- orthorhombic (Pca2_1) Hf0.5Zr0.5O2(001) ferroelectric capacitor with W(110) electrodes at zero bias, 8 cation planes thick, ordered alloy, bcc W strained to fit the film, abrupt single-domain model, polarization counted from cubic fluorite, with Sc in place of all the outermost cations and 1/2 O removed for each outermost cation at its top interface: PBEsol on r2SCAN+rVV10 geometries (remark: not checked against measurements) change in mean electron barrier of both interfaces on polarization reversal (Pup − P_down) -1.03 eV, energy asymmetry between the polar states, E(Pup) − E(P_down) -0.30 J m-2
- shorted capacitor of polar (Pca21) Hf0.5Zr0.5O2 (001) on Ti-ended TiN(111) and under Ir(111), 8 cation planes thick, ordered alloy, rock-salt TiN and fcc Ir strained to fit the film, abrupt single-domain model, polarization counted from cubic fluorite: PBEsol on r2SCAN+rVV10 geometries (remark: not checked against measurements; the top electrode is strained by up to 6.9%) change in mean electron barrier of both interfaces on polarization reversal (Pup − P_down) 0.69 eV, energy asymmetry between the polar states, E(Pup) − E(P_down) -1.84 J m-2
- orthorhombic (Pca2_1) ZrO2(111) ferroelectric capacitor with Ru(0001) electrodes at zero bias, 6 cation planes thick, hcp Ru strained to fit the film, abrupt single-domain model, polarization counted from cubic fluorite, with 1/2 O added for each outermost cation at its top interface: TASK on r2SCAN+rVV10 geometries (remark: not checked against measurements) change in mean electron barrier of both interfaces on polarization reversal (Pup − P_down) -0.06 eV
- metal-ferroelectric-metal stack of (001)-oriented Pca2_1 Hf0.5Zr0.5O2 and Si-terminated CoSi2(001) at zero bias, 8 cation planes thick, ordered alloy, fluorite-type CoSi2 strained to fit the film, abrupt single-domain model, polarization counted from cubic fluorite, with 1/2 F added for each outermost cation at its top interface: TASK on r2SCAN+rVV10 geometries (remark: not checked against measurements; the electrode is strained by up to 5.1%; an electrode reconstructed) change in mean electron barrier of both interfaces on polarization reversal (Pup − P_down) -0.06 eV